We ran DFT-LDA on a slab model of the (110) surface of Ir2CoGe4 (approximately 10 Å thick, indexed in the unit cell of the ordered structure) and found that its computed Eg is 0.00 eV.
We ran r2SCAN+rVV10 on CrNi5 [P4/mmm, no. 123] and found that its density of states within about 0.2 eV of the Fermi energy is 1.135 states/eV per atom, its spin polarization P close to the Fermi level is -38.58 % and its highest spin magnetic moment among all atomic sites is 0.811 μ_B.
When a C-on-N substitution (site 2 of 3) in Ti2W3N5 [P-6m2, no. 187] (substitution level 1/20) is calculated with r2SCAN meta-GGA, the lattice parameter along the a axis is 2.868 Å, the lattice parameter c is 14.02 Å, the average bond length at the dopant site (6 nearest neighbors) is 2.165 Å and the change in cell volume per atom is 0.293 %.
We ran WC on a Cu-on-Pd substitution in Ti6PdAu [Pm-3, no. 200] (substitution level 1/4) and found that its density of states within about 0.4 eV of the Fermi energy is 1.235 states/eV per atom.